Calculated properties

r2SCAN ΔSCF on r2SCAN+rVV10 geometries predicts that a surface O atom (bonded to Zn, and to Ta of the adsorbate; 0.6 Å above the adsorbate-free surface's top heavy atom) beside the adsorbed product of the step O-H* + Ta(NMe2)5 → O-Ta(NMe2)4* + HNMe2 on hydroxyl-terminated wurtzite ZnO(0001) with bridging OH at a surface density of 5.6 nm⁻² (adsorbed at an areal density of 0.92/nm²) (remark: its lab check passed, but had no case like this; the slab has an unscreened polarization field; the product may have lower forms) has a screening component of the substrate-referenced oxygen 1s binding-energy shift of -0.10 eV.
PBEsol ΔSCF on HSE06 geometries predicts that an O atom (bonded to 3 Si at 1.74 to 1.77 Å; 4.5 Å from the defect's centre; 5.7 Å into the amorphous SiO2 from the interface) at an O vacancy (charge +2; 3.2 Å into the amorphous SiO2 from the interface) in a stack of all-amorphous SiO2-on-InGaZnO4 stack (remark: atoms' shifts narrowly missed their lab check; one small model of the interface; includes a wider rearrangement of the stack; atoms move off their sites; includes this model's interface dipole) has a ΔBE(O 1s), final-state component, w.r.t. avg. BE inside defect-free a-InGaZnO4 of 1.58 eV.